Simulation summary

[r2SCAN+rVV10] K2NpSbTe4 in P2/m: absolute local spin moment on Np including SOC = 3.70 Bohr magnetons
[DFT (r2SCAN)] Ru4WV5 in P4/mmm, #123: absolute local spin moment on Ru including SOC = 0.18 Bohr magnetons, total spin moment (SOC included) = 2.40 μB per formula unit
[DFT (r2SCAN)] HgAgLi2F6 in P1, #1: absolute local spin moment on Ag including SOC = 0.56 Bohr magnetons
[DFT (r2SCAN)] IrFe7 in Im-3m, #229: absolute local spin moment on Fe including SOC = 2.86 Bohr magnetons, absolute local spin moment on Ir including SOC = 0.68 Bohr magnetons, total spin moment (SOC included) = 19.68 μB per formula unit
[DFT (r2SCAN)] Pt2ZnO6 in P-31m, #162: absolute local spin moment on Pt including SOC = 0.22 Bohr magnetons, absolute local spin moment on O including SOC = 0.19 Bohr magnetons, total spin moment (SOC included) = 1.77 μB per formula unit
[DFT (r2SCAN)] UCe3Li4Se8 in R-3m, #166: absolute local spin moment on Ce including SOC = 1.03 Bohr magnetons, absolute local spin moment on U including SOC = 2.48 Bohr magnetons, total spin moment (SOC included) = 5.86 μB per formula unit
[DFT (r2SCAN)] ZnPt8Rh2 in C2/m, #12: absolute local spin moment on Rh including SOC = 0.26 Bohr magnetons, absolute local spin moment on Pt including SOC = 0.06 Bohr magnetons, total spin moment (SOC included) = 0.99 μB per formula unit
[r2SCAN+U] Tl3CuZn2F9 in C2/m: absolute local spin moment on Cu including SOC = 0.80 Bohr magnetons